the Ni atom at the [1-100]-axis symmetric tilt grain boundary on the (11-23) plane of hcp Ru (solute on the Ru site 1.7 Å away from the interface plane, boundary area of 0.83 nm² per solute atom) was studied in r2SCAN (remark: this method missed its lab check), where its ΔE_seg (bulk Ru substitutional reference, negative = exothermic segregation) equals -0.31 eV.